According to DFT (r2SCAN), Pb substituting for Al (next to 2 As and 2 P) in Ga4Al2P3As3 (space group Pm) (1 in 4) has a substitution energy of 2.5 eV. At the mBEEF level, a neutral N interstitial in ScZrP2 (space group R-3m) (52-atom cell) shows a density of states within about 0.4 eV of the Fermi level of 0.316 states/eV per atom. At the HSEsol level, a neutral Sn(Au) center (next to 5 In and 3 Sb) in Au4In3Sn3Sb2 (space group Cm, #8) (36-site supercell) shows a density of states within about 0.4 eV of the Fermi level of 0.360 states/eV per atom. According to OFR2, a neutral Se-on-Pt antisite (site 3 of 4) in Pt2Se3Te (space group P3m1) (36-atom cell) has a density of states within about 0.4 eV of the Fermi level of 0.296 states/eV per atom. At the DFT (r2SCAN) level, the (010) CaTi2N3 surface (space group Immm, #71) (film thickness 6.2 Å) shows a density of states within about 0.2 eV of the Fermi level of 0.316 states/eV per atom. At the DFT (r2SCAN) level, the (010) PbSn5Te6 surface (space group C2/m, #12) (film thickness 20.1 Å) shows a surface energy of 0.3 J/m2. At the HSEsol level, L12 CrPt3 (space group Pm-3m) shows a density of states within about 0.4 eV of the Fermi level of 0.908 states/eV per atom, a spin polarisation near the Fermi level of 42.31 % and a largest spin moment on one atom of 3.367 μB. When it is measured, the ordered moment is 2.22 μB (for Cr, 300 K, ordered alloy). According to DFT (LDA), Bi substituting for Sn (4-fold site) in Sn2GeSi3N8 (space group R3m) (1 in 4) (remark: doubtful: it includes the strain energy of another functional's geometry) has a substitution energy of 3.1 eV.